O6TeW, two-dimensional crystal / GGA-PBEsol (remark: doubtful) / workfunction 9.50 eV
thallium phosphide, two-dimensional crystal / WC / workfunction 5.33 eV
BiInSe2Te, two-dimensional crystal / GGA-PBE / workfunction 5.79 eV
MoReSe4, two-dimensional crystal, -0.8% uniaxial strain in its plane, at right angles to a shortest lattice vector / LDA / workfunction 4.57 eV
AlBrCuP, two-dimensional crystal, +0.5% biaxial strain in its plane / r²SCAN (remark: doubtful) / workfunction 4.58 eV
SrSnSe2Te, sheet / r²SCAN (remark: doubtful) / workfunction 5.52 eV
MoSe4V, two-dimensional crystal, on the lattice of WMoSe4 / GGA-PBEsol (remark: doubtful) / workfunction 5.49 eV
HfSe3TeZr, two-dimensional crystal, +1% biaxial strain in its plane / GGA-PBE (remark: doubtful) / workfunction 4.94 eV
MoNbS4, two-dimensional crystal / BLYP / workfunction 5.77 eV
SeTeTi, two-dimensional crystal, on the lattice of HfSeTe / GGA-PBEsol (remark: doubtful) / workfunction 4.99 eV
HfS4V, two-dimensional crystal / MS2 / workfunction 6.09 eV
INV, two-dimensional crystal / PW91 / workfunction 3.91 eV
NiTe, sheet / LDA / workfunction 4.57 eV
SSeTa, two-dimensional crystal, +4% biaxial strain in its plane / GGA-PBEsol (remark: doubtful) / workfunction 5.84 eV
GeS4Sb2, two-dimensional crystal, on the lattice of GeSb2Se4 / LDA (remark: doubtful) / workfunction 5.45 eV
MoS2, sheet, -0.5% biaxial strain in its plane / HSE06 / workfunction 5.99 eV
MoReS4, sheet / GGA-PBEsol / workfunction 4.51 eV
Ti4SeS7, sheet / r²SCAN / workfunction 5.73 eV
S4SnV, two-dimensional crystal / GGA-PBE / workfunction 5.91 eV
MoS2Se2Sn, two-dimensional crystal / LDA / workfunction 5.91 eV
Nb3S4Se2, two-dimensional crystal / PW91 (remark: doubtful) / workfunction 5.97 eV
HfTiSe2Te2, sheet, +2% biaxial strain in its plane / GGA-PBEsol / workfunction 4.96 eV
Ga2Se2Te, two-dimensional crystal, on the lattice of Sb2Se2Te / GGA-PBE (remark: doubtful) / workfunction 5.44 eV
SnGaSbTe4, sheet / GGA-PBE (remark: doubtful) / workfunction 4.96 eV